Ba5Se4Te (space group I4/m) by PBEsol -> directionally averaged hole effective mass (harmonic mean) 0.423 m₀
trigonal In3BN2P2 (space group P3m1), external pressure of 6 GPa by AM05 -> cell volume per atom 16.2 Å³ per atom